DFT results

* Ag2GeTe2S in Cmc21, missing S atom, under the most favorable growth conditions for the defect: r2SCAN+rVV10 with HSE06 band edges (remark: further charges may be stable) defect formation energy at mid-gap 0.92 eV
* Mg2SnSiAs4 in I-4, antisite Mg on the Sn sublattice: r2SCAN+rVV10 with HSE06 band edges (remark: further charges may be stable) no. of unpaired e⁻ (charge -1) 1, no. of unpaired e⁻ (charge -2) 0.00